Simulation summary

Within EAM (force field), tetragonal CuNi(001) (No. 141) (slab thickness = 5.2 Å) is found to have a surface energy of 2.7 J/m². The (110) surface of HfPdCuIn (F-43m) (11.3 Å film) was studied in HSE06 (remark: doubtful: it includes the strain energy of another functional's geometry), where its surface energy equals 1.6 J/m². tetragonal In2Zr(001) (No. 141) (slab thickness = 6.8 Å) was studied in LDA (remark: doubtful: it includes the strain energy of another functional's geometry), where its surface energy equals 1.3 J/m². tetragonal Zn2ScBa(110) (No. 123) (slab thickness = 10.0 Å) was studied in r²SCAN, where its surface energy equals 0.7 J/m². monoclinic KCNSe(010) (No. 14) (slab thickness = 3.7 Å) was studied in HSE06, where its surface energy equals 0.1 J/m². tetragonal CrV2Ti(110) (No. 123) (slab thickness = 6.2 Å) was studied in LDA (remark: doubtful: it includes the strain energy of another functional's geometry), where its surface energy equals 2.6 J/m². tetragonal Ni3Co2Fe3(110) (No. 99) (slab thickness = 8.6 Å) was studied in EAM (force field), where its surface energy equals 1.8 J/m². Within BEEF-vdW, the (11-20) surface of Hg2Zn3Se2Te3 (R3m) (6.5 Å film) (remark: doubtful: it includes the strain energy of another functional's geometry) is found to have a surface energy of 0.3 J/m². A (001)-oriented surface of baddeleyite (zirconia) (slab thickness = 10.4 Å) was studied in r²SCAN (remark: doubtful: it includes the strain energy of another functional's geometry), where its surface energy equals 1.5 J/m². In the lab, ZrO2 (monoclinic, P21/c) shows a mean surface energy of 3.4 J/m² (surface enthalpy, anhydrous surface, averaged over facets, calorimetry on nanoparticles). tetragonal Zn3AuCa(100) (No. 107) (slab thickness = 4.1 Å) was studied in r²SCAN, where its surface energy equals 1.0 J/m². Within HSE06, tetragonal In3PtSc4(110) (No. 123) (slab thickness = 9.1 Å) (remark: doubtful: it includes the strain energy of another functional's geometry) is found to have a surface energy of 1.0 J/m². Within SCAN+rVV10, monoclinic Sn4Rh3(100) (No. 12) (slab thickness = 12.5 Å) (remark: doubtful: it includes the strain energy of another functional's geometry) is found to have a surface energy of 1.7 J/m². Within r²SCAN, a (001)-oriented surface of orthorhombic magnesium sesquicarbide (Mg2C3) (No. 58) (slab thickness = 7.4 Å) is found to have a surface energy of 1.1 J/m². The (100) surface of K3H2F (Immm) (3.9 Å film) was studied in LDA (remark: doubtful: it includes the strain energy of another functional's geometry), where its surface energy equals 0.4 J/m². cubic SnHgCa2(110) (No. 225) (slab thickness = 16.0 Å) was studied in PBEsol, where its surface energy equals 0.7 J/m². tetragonal PtIrTiMg(100) (No. 119) (slab thickness = 10.3 Å) was studied in PBEsol, where its surface energy equals 2.2 J/m².